First-principles data

Formula & Symmetry & Case & Method & Energy relative to the unstrained cell [meV/atom] & Mean in-plane stress, positive in tension [GPa] \\
\hline
GeN4SiSn & No. 6 & biaxially strained by -1% in the (100) plane & SevenNet-l3i5 (machine-learned potential) & 1.859 & -2.229 \\
CCdO & No. 24 & biaxially strained by +3% in the (001) plane & PBE & 2.586 & 0.760 \\
Bi2FeO6Ru & No. 146 & -3% biaxial strain parallel to (11-20), zero out-of-plane strain & SevenNet-0 (machine-learned potential) & 11.77 & -4.642 \\
Mo2S3Se5W2 & No. 8 & biaxially strained by +2% in the (100) plane & PET-OMat-S+D3(BJ) (machine-learned potential) & 10.69 & 4.392 \\